Calculated properties

Ca5Pd2 (#15)
functional: r²SCAN
computed band gap: 0.00 eV